Task: estimate the r2SCAN-D4/SMD//B3LYP-D4 with 12 explicit outer waters result for the aqueous equilibrium [Fe(CH2N5)(H2O)5]⁺ ⇌ [Fe(CH2N5)(OH)(H2O)4] + H⁺ (ligand, in any protonation state: 5-aminotetrazolate) (remark: the same calculation in ωB97M-V/SMD missed its lab check; the method's mean absolute error on like measurements is 2.6 log units).
Answer: −log₁₀ K_a (T = 25 °C) 6.3

Task: estimate the r2SCAN-D4/SMD//B3LYP-D4 with no outer waters and a literature proton hydration energy result for the deprotonation of [Co(C4H5O6)(H2O)4]²⁺ in water to give [Co(C4H4O6)(H2O)4]⁺ and H⁺ (ligand, in any protonation state: L-tartrate) (remark: the same calculation in ωB97M-V/SMD missed its lab check; the method's mean absolute error on like measurements is 4.0 log units).
Answer: −log₁₀ K_a (T = 25 °C) -8.6

Task: estimate the r2SCAN-D4/SMD//B3LYP-D4 with no outer waters and a literature proton hydration energy result for the solution-phase equilibrium [Pb(C2H3O2)(H2O)3]⁺ ⇄ [Pb(C2H3O2)(OH)(H2O)] + H⁺ + H2O (solvent: water) (ligand, in any protonation state: acetate) (remark: the same calculation in ωB97M-V/SMD missed its lab check; the method's mean absolute error on like measurements is 4.0 log units).
Answer: −log₁₀ K_a (T = 25 °C) 7.6

Task: estimate the ωB97M-V/C-PCM//B3LYP-D4 with no outer waters and a literature proton hydration energy result for Bi(C4H4O6)(H2O)5+ = Bi(C4H3O6)(H2O)3 + 2 H2O + H+ (aqueous) (ligand, in any protonation state: L-tartrate) (remark: the same calculation in ωB97M-V/SMD missed its lab check).
Answer: −log₁₀ K_a (T = 25 °C) -3.0

Task: estimate the PBE0-D3(BJ)/SMD//B3LYP-D4 with no outer waters and a literature proton hydration energy result for the formation of [Ru(C3H2O4)(OH)(H2O)4]⁻ from [Ru(C3H2O4)(H2O)4] and H2O in aqueous solution with release of H⁺ (ligand, in any protonation state: malonate) (remark: the same calculation in ωB97M-V/SMD missed its lab check; the method's mean absolute error on like measurements is 4.1 log units).
Answer: −log₁₀ K_a (T = 25 °C) 17.6

Task: estimate the ωB97M-V/C-PCM//B3LYP-D4 with no outer waters and a literature proton hydration energy result for the solution equilibrium [Ce(HSO4)(H2O)8]^3+ <=> [Ce(SO4)(H2O)7]^2+ + H2O + H^+ (water as solvent) (ligand, in any protonation state: sulfate) (remark: the same calculation in ωB97M-V/SMD missed its lab check).
Answer: −log₁₀ K_a (T = 25 °C) -20.2

Task: estimate the PBE0-D3(BJ)/SMD//B3LYP-D4 with 12 explicit outer waters result for the dissociation of aqueous [Sn(C2O4)(OH)2(H2O)2] into H⁺ and [Sn(C2O4)(OH)3(H2O)]⁻ (ligand, in any protonation state: oxalate) (remark: the same calculation in ωB97M-V/SMD missed its lab check; the method's mean absolute error on like measurements is 2.2 log units).
Answer: −log₁₀ K_a (T = 25 °C) 0.6

Q: What does LC-ωPBE-D3(BJ)/SMD//B3LYP-D4 with no outer waters and a literature proton hydration energy give for the deprotonation of [Cr(HSO4)(H2O)5]²⁺ in water to give [Cr(SO4)(H2O)5]⁺ and H⁺ (ligand, in any protonation state: sulfate) (remark: the same calculation in ωB97M-V/SMD missed its lab check; the method's mean absolute error on like measurements is 4.1 log units)?
A: The −log₁₀ K_a (T = 25 °C) is -8.9.